Formula & Functional & Remark & Allen-Feldman thermal conductivity at 100 K [W m-1 K-1] & Allen-Feldman thermal conductivity at 150 K [W m-1 K-1] & Allen-Feldman thermal conductivity at 200 K [W m-1 K-1] & Allen-Feldman thermal conductivity at 250 K [W m-1 K-1] & Allen-Feldman thermal conductivity at 400 K [W m-1 K-1] & Allen-Feldman thermal conductivity at 500 K [W m-1 K-1] \\
\hline
amorphous silicon lanthanum aluminum oxynitride (La/(Si+La+Al) = 0.21, Al/(Si+La+Al) = 0.1, N/(N+O) = 0.5) & r2SCAN+rVV10 & a learned potential made the glass; this method failed its lab check; its conductivities tend to be low & 0.365 & 0.548 & 0.686 & 0.789 & 0.969 & 1.03 \\